Simulation summary

crystal; system; functional; remark; result
O vacancy with added SH near the interface of amorphous SiO₂ on amorphous InGaZnO₄; 0.8 Å from interface 1 on the amorphous InGaZnO₄ side; HISS; "one site in one model; the passivant doesn't stay bonded at the defect; includes a wider rearrangement of the stack; not checked against measurements"; binding energy (positive if bound) relative to a free SH radical (charge +1 before and after) 4.58 eV
C dangling bond (backed by three Si, a C adatom over a second-layer C) with added SH near the interface of SiO2 on the polar faces of 4H-SiC; 0.4 Å into the a-SiO₂ from interface 1, (0001) Si face of 4H-SiC in contact with SiO₂; r²SCAN; "one site in one model; the site was built around H, so may be tight; a lower structure may be missing; a nearby site is lower; a lower state of another sort isn't counted; its depth differs with its charge; not checked against measurements"; "binding energy (positive if bound) relative to a free SH radical (charge 0 before and after) 2.33 eV; binding energy (positive if bound) relative to a free SH radical (Fermi level at the CBM of 4H-SiC) 2.33 eV"
SiO₂/Si₀.₇₅Ge₀.₂₅(001) strained to Si; Si dangling bond (backed by two Si and one Ge, a centre of the Pb family) with added SH near the interface, d_int = 0.9 Å (in Si₀.₇₅Ge₀.₂₅, from interface #1); r²SCAN; "one site in one model; the site was built around H, so may be tight; a lower structure may be missing; its depth differs with its charge; not checked against measurements"; "binding energy (positive if bound) relative to a free SH radical (charge 0 before and after) 3.01 eV; binding energy (positive if bound) relative to a free SH radical (Fermi level at the VBM of Si0.75Ge0.25) 3.01 eV; binding energy (positive if bound) relative to a free SH radical (Fermi level at mid-gap of Si0.75Ge0.25) 3.01 eV; binding energy (positive if bound) relative to a free SH radical (Fermi level at the CBM of Si0.75Ge0.25) 2.78 eV"
a Ga dangling bond (backed by three N) with added SH near the interface of HfO2 on GaN(0001); 0.7 Å into the GaN from interface 1, the Ga face, (0001), of GaN against HfO2; HISS; "one site in one model; the site was built around H, so may be tight; a lower structure may be missing; the passivant also bonds to other atoms; its depth differs with its charge; not checked against measurements"; "binding energy (positive if bound) relative to a free SH radical (charge 0 before and after) 3.53 eV; binding energy (positive if bound) relative to a free SH radical (Fermi level at the VBM of GaN) 2.87 eV; binding energy (positive if bound) relative to a free SH radical (Fermi level at mid-gap of GaN) 2.21 eV; binding energy (positive if bound) relative to a free SH radical (Fermi level at the CBM of GaN) 3.32 eV"